Simulation summary

crystal	symmetry	system	functional	remark	result
chalcopyrite AlGaAs₂	-	As on the Ga site (As_{Ga})	r²SCAN with HSE06 band edges	further charges may be stable	luminescence band width at 300 K for capture of an electron by the defect with charge +1 0.23 eV
Ta₂Sr₄O₉	No. 176	O vacancy (V_{O}), Wyckoff 12i, at 0.08 0.35 0.6 in direct coordinates	HSE06	-	transition level ε(1+/2+) measured from the VBM 3.34 eV; transition level ε(1+/2+) measured down from the CBM 2.55 eV; transition level ε(0/1+) measured from the VBM 4.00 eV; transition level ε(0/1+) measured down from the CBM 1.90 eV; transition level ε(1-/0) measured from the VBM 5.43 eV; transition level ε(1-/0) measured down from the CBM 0.46 eV